DFT results

DFT (PBEsol) predicts that the (100) surface of tetragonal Ta-Mo compound Ta3Mo5 (I4/mmm, No. 139) (11.2 Å thick film) (remark: doubtful) has a density of states within about 0.2 eV of the Fermi level of 0.729 states/eV per atom.
DFT (r2SCAN) predicts that the (100) surface of monoclinic Ru-Co compound Ru2Co3 (C2/m, No. 12) (3.6 Å thick film) has a mean distance to the nearest neighbour of 2.453 Å, a distance between the film's outermost nuclei of 2.627 Å and a shortest distance between two atoms of 2.445 Å.
DFT (r2SCAN) predicts that the (11-20) surface of trigonal lithium strontium selenide Li2SrSe2 (P-3m1, No. 164) (12.9 Å thick film) has an electron affinity of 1.67 eV.
r2SCAN+D4 gives the (11-20) surface of trigonal strontium zinc bismuth hydride SrZnBiH (P3m1, No. 156) (13.5 Å thick film) an electron affinity of 2.85 eV.
hybrid DFT (HSE06) gives Au substituting for Rh in YRhBi2 (C2/m) (1 in 8) (remark: doubtful: the cells may differ in a second way, such as a distortion that only some of them made, so their differences needn't come from the stated change) a substitution energy of 0.39 eV.
DFT (PBEsol) gives the (11-20) surface of rhombohedral hafnium indium carbide (R3m, No. 160) (8.2 Å thick film) a calculated band gap of 0.00 eV. Experiment gives bulk Hf2InC (211 MAX phase, P63/mmc) a band gap of 0 eV (a metal, no gap).
B3PW91 predicts that V substituting for Al in rhombohedral BiAlO3 (R3c) (12.5% V) (remark: doubtful: the run may have ended in a false, metastable or unconverged electronic or spin state) has a calculated widest gap near the Fermi level of 1.368 eV and a calculated gap between filled and empty levels of 0.000 eV.
DFT (r2SCAN) predicts that orthorhombic copper(II) cyanamide (Cmcm, No. 63) (remark: doubtful: two programs disagree under PBEsol) has an energy of formation of 0.25 eV per atom.
HISS+SOC gives the (001) surface of monoclinic cesium potassium oxide CsKO (C2/m, No. 12) (20.3 Å thick film) an electron affinity of 0.83 eV.
hybrid DFT (HSE06) gives a (100)-cut slab of Pd-Au compound Pd8Au3 (~8 Å slab cut parallel to {510} of the cubic parent structure, with Ni occupying the outermost Pd sites) (remark: doubtful) a work function of 4.77 eV.
hybrid DFT (HSE06) gives Pt substituting for Ru in SrRuIrSi2 (I-4m2) (1 in 5) a density of states within about 0.4 eV of the Fermi level of 0.256 states/eV per atom.
PBEsol+DMFT predicts that Ni substituting for Co (11-fold site) in MnCo6P4 (P-6m2) (16.7% Ni) has a largest lasting moment of a d shell in the paramagnet of 3.432 μB and a largest instantaneous moment of a d shell of 3.601 μB.
DFT (PBEsol) gives the (110) surface of tetragonal zirconium cobalt nickel antimonide Zr2CoNiSb2 (I-42d, No. 122) (8.5 Å thick film) a work function of 4.16 eV.
SevenNet-l3i5 (machine-learned potential) predicts that K3LaF6 (C2/m) has a shear modulus (Hill average) of 11.64 GPa, a Young's modulus (Hill average) of 30.46 GPa, a Poisson's ratio (Hill average) of 0.308, a longitudinal speed of sound in a polycrystal of 3.826 km/s, a transverse speed of sound in a polycrystal of 2.015 km/s and an elastic Debye temperature of 241.5 K.
HSE12 predicts that the (001) surface of tetragonal Au-Sn compound Au8Sn (I4/mmm, No. 139) (8.2 Å thick film) (remark: doubtful) has a density of states within about 0.2 eV of the Fermi level of 0.169 states/eV per atom.
rev-vdW-DF2 predicts that the (010) surface of orthorhombic Cd2HgS2Se (Imm2, No. 44) (4.2 Å thick film) has an ionization potential of 5.66 eV.
mBEEF gives the (100) surface of tetragonal ScGeO (P4/nmm, No. 129) (3.7 Å thick film) (remark: doubtful) a density of states within about 0.2 eV of the Fermi level of 0.443 states/eV per atom.
DFT (r2SCAN) gives Lu incorporated on the Ca sublattice (LuCa) in rhombohedral CaCdC2O6 (R-3, No. 148) (substitution level 1/4) a substitution energy of 1.19 eV.
DFT (PBEsol) predicts that Ge incorporated on the As sublattice (GeAs) (next to 3 Al and 1 In) in monoclinic In2Al2AsSb3 (Cm, No. 8) (substitution level 1/6) (remark: doubtful) has a substitution energy of 0.80 eV.
rev-vdW-DF2 predicts that W3SeS4Te (Cm) has an energy of formation of -0.73 eV per atom.
TASK predicts that RaSnF6 (R-3) has a calculated smallest direct gap of 7.725 eV.
PET-MAD-S 1.6 (machine-learned potential) predicts that Mg2Zn4S5N (Cm) (middle pair) has an interaction energy of the pair (negative for attraction) of 0.197 eV.
SCAN+rVV10 gives Cr incorporated on the vanadium sublattice (Cr_{V}) (8-fold site) in hexagonal V5BGe3 (P63/mcm, No. 193) (substitution level 1/20) a density of states within about 0.4 eV of the Fermi level of 0.723 states/eV per atom.
MS-PBEl predicts that the (010) surface of orthorhombic zirconium niobium silicide ZrNbSi (Pnma, No. 62) (5.4 Å thick film) has a density of states within about 0.2 eV of the Fermi level of 0.857 states/eV per atom.